According to r2SCAN+rVV10, Na substituting for Rb in Rb2MnSe2 (Ibam) (1 in 12) (remark: not the ground state; doubtful: it includes the strain energy of another functional's geometry) has a substitution energy of 0.64 eV.

According to HSE06, the Co_{Fe} defect (13-fold site) in hexagonal diiron silicide (Fe₂Si) (No. 189) (site fraction 1/18) has a substitution energy of -0.13 eV.

According to PBEsol, the Cu_{Pd} defect in hexagonal BaPd₂Al₃ (No. 191) (site fraction 1/12) has a substitution energy of 1.11 eV.

According to r2SCAN, the Ge_{As} defect in monoclinic ordered ZnSiP₁.₅As₀.₅ (No. 5) (site fraction 1/4) has a substitution energy of 1.57 eV.

According to r2SCAN, Gd substituting for Hf in HfO2 (P42/nmc) (1 in 8) has a substitution energy of 2.91 eV.

According to PBEsol, Ge substituting for Cu (site 2 of 2) in BaCu3O4 (Cmmm) (1 in 12) (remark: doubtful) has a substitution energy of -1.07 eV.

At the r2SCAN level, the Br_{Cl} defect in tetragonal Cu₂Te₂O₅Cl₂ (No. 81) (site fraction 1/8) (remark: not the ground state) shows a substitution energy of 0.34 eV.

According to r2SCAN, the S_{Cl} defect in orthorhombic LuH₂O₂Cl (No. 62) (site fraction 1/8) has a substitution energy of 2.94 eV.

According to PBEsol, the Mg_{Zn} defect in cubic ZnIn₇ (No. 225) (site fraction 1/4) has a substitution energy of -0.71 eV.

According to r2SCAN+D3(BJ), P substituting for Te (site 4 of 4) in Ga8Te4SeS3 (Pm) (1 in 8) has a substitution energy of 1.05 eV.

At the PBEsol level, the Fe_{Ni} defect in cubic HfCoNiIn (No. 216) (site fraction 1/8) shows a substitution energy of 0.43 eV.

At the r2SCAN+rVV10 level, C substituting for Si in high-pressure clinoenstatite (MgSiO3) (C2/c) (1 in 8) (remark: doubtful: it includes the strain energy of another functional's geometry) shows a substitution energy of 6.40 eV.

According to PBEsol, the Bi_{V} defect in a sheet of HfVS₂Se₂ (site fraction 1/6) has a substitution energy of 2.15 eV.

At the LDA level, the Br_{Se} defect (next to 2 In, 1 Sb and 1 Se) in monoclinic InSbSe₄ (No. 10) (site fraction 1/16) shows a substitution energy of -1.12 eV.

At the HSE06 level, the Sn_{W} defect in monoclinic barium tungstate (BaWO₄) (No. 15) (site fraction 1/4) (remark: doubtful: it includes the strain energy of another functional's geometry) shows a substitution energy of 8.05 eV.

At the PBEsol level, the Pb_{In} defect (site 2 of 4) in tetragonal In₇P₅As₂ (No. 119) (site fraction 1/14) (remark: doubtful) shows a substitution energy of 1.22 eV.